Simulation summary

Ba2CuAu3P8 in C2
functional: DFT (r2SCAN)
cell volume per atom: 22.7 Å³/atom

V5Pd in Cmmm
functional: DFT (PBEsol)
cell volume per atom: 13.2 Å³/atom

TiTa2W4 in C2/m
functional: PET-MAD-S 1.6 (machine-learned potential)
cell volume per atom: 16.6 Å³/atom

Y2NiIn in P4/mmm
functional: DFT (PBEsol)
cell volume per atom: 22.1 Å³/atom